Calculated properties

Calculations on Au2HfNi4Zr3 in Amm2 with r2SCAN yield a ΔHf of -0.59 eV/atom.

With PBEsol, we obtain for GeSnTe2 in Fdd2 a theoretical largest energy gap near the Fermi level of 0.209 eV and a theoretical ε(lowest unoccupied) − ε(highest occupied) of 0.209 eV.